According to r²SCAN+rVV10, an O atom (bonded to C and Al; one of 3 alike) of gaseous trimethoxoaluminium (Al(OMe)3) (isolated molecule) has a bond length O-C of 1.41 Å and a bond length O-Al of 1.68 Å. According to r²SCAN ΔSCF on r²SCAN+rVV10 geometries, a Hf atom (in C6H18HfN3; bonded to 3 N, and to 2 Ge of the surface) of the adsorbed product of the step Hf(NMe2)4 → Hf(NMe2)3* + NMe2* on bare Ge(100), with buckled dimers (p(2×2)) (coverage 0.78 per nm²) (remark: not checked against measurements; the product may have lower forms; less sure for a transition metal in a compound) has an initial-state part of the Hf 4f7/2 shift (relative to Hf bonded to 4 N in gaseous Hf(NMe2)4) of 2.47 eV. According to HSE06 on r²SCAN geometries, an O atom (bonded to 1 In, 2 Ga and 1 Zn; 2.62 Å from the defect) at an O vacancy (charge 0; the missing O was bonded to 1 In, 1 Ga and 2 Zn; nearest metals Zn at 1.7 Å, Zn at 1.7 Å, Ga at 1.7 Å, In at 2.4 Å and In at 3.4 Å) in amorphous InGaZnO₄ generated with a cooling rate of 270 K/ps (remark: such values missed their lab check; a learned potential made the glass; includes a lasting rearrangement of the glass) has a quadrupole coupling C_Q of ¹⁷O of -2.12 MHz. According to DFT-HSE06, Al_Sn in rutile stannic oxide (in its lowest form at each charge) (remark: the supercell may bias an open shell's anisotropy; not checked against measurements) has a slope of the formation energy with tensile biaxial strain in the (001) plane (charge 0) of 77 meV/% and a slope of the formation energy with tensile strain under uniaxial stress along [100] (charge 0) of 16 meV/%. According to ωB97M-V//PBE0-D3(BJ), the gas-phase reaction Se(NiPr2)2 → Se(NiPr2) + NiPr2 (remark: not checked against measurements) has a bond dissociation enthalpy at 298 K of 156.8 kJ/mol, a Gibbs energy of reaction at 298 K and 1 bar of 94 kJ/mol, a Gibbs energy of reaction at 500 K and 1 bar of 50 kJ/mol and a Gibbs energy of reaction at 700 K and 1 bar of 7 kJ/mol. According to transition-state theory on rev-vdW-DF2//r²SCAN+rVV10, the reaction [C5H4N]* + MoO2Cl2 → Cl* + [C5H4N]MoO2Cl* at a full inhibitor layer of pyridine (bound by pyridine → C5H4N* + ½ H2; 4.7 per nm²), less one molecule per cell, on clean W(110) surface (1.48 nm² cell, gas at 10 Pa) (remark: not checked against measurements; from a constrained structure, not a true saddle; with estimated vibrations) has a log10 of the rate constant of the reaction from the adsorbed state in s⁻¹ (400 °C) of 12.3. According to HSE06 on r²SCAN+rVV10 geometries, monoclinic P21/c HfO₂ with 3.12% cation-site Ba doping and 1.56% of O sites vacant for charge compensation (clamped to the polar phase's (111) plane at -2% biaxial strain, in its own lowest orientation, one quasi-random Hf31BaO63 cell) (remark: not checked against measurements; the monoclinic phase is strongly distorted) has a calculated band gap (counting any defect levels) of 5.8 eV. At the r²SCAN ΔSCF on r²SCAN+rVV10 geometries level, a C atom (bonded to 3 H and Al, and to Ru of the surface; one of 2 alike) of intact adsorbed AlMe3 on bare RuAl(110) (coverage 1.00 per nm²) (remark: not checked against measurements) shows a core-level C 1s binding-energy shift (relative to C bonded to 3 H and Al in gaseous AlMe3, after adding the adsorbate-free surface's work function) of -0.95 eV, an initial-state part of the C 1s shift (relative to C bonded to 3 H and Al in gaseous AlMe3, after adding the adsorbate-free surface's work function) of 1.83 eV and a final-state (screening) part of the C 1s shift (relative to C bonded to 3 H and Al in gaseous AlMe3, after adding the adsorbate-free surface's work function) of -2.78 eV. At the DFT-r2SCAN level, an O atom (bonded to 1 Si at 1.61 Å and 1 W at 1.95 Å with an angle of 135°; 2.2 Å into the amorphous SiO2 from the electrode's outer plane) in a stack of amorphous SiO2 between W(110) electrodes with 1.8 more O per nm² (remark: one small model of the interface; the stack has a lower, rebuilt form) shows a Bader charge of O (ground state) of -1.45 e and a gain of electrons on the atom with a core hole (in the bands within about 1 eV of the Fermi level) of -0.03. According to DFT-r2SCAN, a Zn atom (bonded to 4 O at 1.92 to 2.03 Å) in amorphous In-Ga-Zn oxide (In:Ga:Zn = 3:1:2) (defect-free, quenched sample 7) (remark: such values missed their lab check; a learned potential made the glass) has a quadrupole coupling C_Q of ⁶⁷Zn of 18.1 MHz and a field-gradient asymmetry η of 0.74. According to PBEsol on HSE06 geometries, Cr_Si in 4H-silicon carbide (4H polytype, charge 0, spin 1, on the quasi-cubic site of Si, about C3v symmetry, nucleus: Si with 4 C at 1.88 to 1.89 Å, 5.07 Å from the atom with the most spin) has a net spin on the atom (in its Voronoi cell) of 0.000 electrons. According to r²SCAN+rVV10 on rev-vdW-DF2 geometries, an ordered monolayer of the carboxylic acid C11H5F17O2 (R-COOH → RCOO* + H*, R = 1H,1H,2H,2H-perfluorodecyl, H* on a surface anion) on bare anatase TiO2(101) (2.07 molecules per nm², 2 per cell) (remark: not checked against measurements) has a reaction energy per molecule (from the uncoated surface and the gas, negative if favourable) of -2.33 eV. At the r²SCAN+rVV10 level, HfCl4 adsorbed on θ-TaN(0001), with a full layer of NH in the places of the next N (coverage 1.12 per nm², intact) (remark: an idealized termination) shows a shortest bond from adsorbate Hf to surface N of 2.28 Å, a shortest hydrogen bond (N-H···Cl, from the surface's H to the acceptor) of 2.30 Å and a largest change in Hf-Cl bond length on adsorption of 0.167 Å. At the r²SCAN+rVV10 level, a short-circuited ZrB₂(0001)/Al₀.₆₇Sc₀.₃₃N(0001)/ZrB₂(0001) capacitor with a wurtzite film and B-terminated electrodes (8 cation planes thick, ordered alloy with zigzag chains of the rarer cation, AlB2-type ZrB2 strained to fit the film, abrupt single-domain model) (remark: the same calculation in HSE06 missed its lab check) shows an electron barrier (interface that the polarization points away from) of 1.21 eV, an electron barrier (interface that the polarization points toward) of 2.32 eV, a hole barrier (interface that the polarization points away from) of 2.30 eV and a hole barrier (interface that the polarization points toward) of 1.19 eV. At the LAK level, Heusler Ni₂ZnGe (r2SCAN structure) shows a ballistic conductance per area (across the (001) plane) of 1.05 ×10¹⁵ S/m², a ballistic conductance per area (across the (110) plane) of 1.04 ×10¹⁵ S/m² and a ballistic conductance per area (across the (111) plane) of 1.05 ×10¹⁵ S/m². At the transition-state theory on rev-vdW-DF2//r²SCAN+rVV10 level, the reaction [C5H13O2Si]* + Hf(NMe2)4 → NMe2* + [C5H13O2Si]Hf(NMe2)3* (Hf(NMe2)4 = tetrakis(dimethylamido)hafnium) at a full inhibitor layer of trimethoxy(propyl)silane (bound by Si(nPr)(OMe)3 → SiC5H13O2* + CH2O* + ½ H2; 2.0 per nm²) on clean Mo(110) surface (1.54 nm² cell, gas at 10 Pa) (remark: not checked against measurements; an unconfirmed saddle; with estimated vibrations) shows a log10 of the rate constant of the reaction from the adsorbed state in s⁻¹ (250 °C) of -13.7.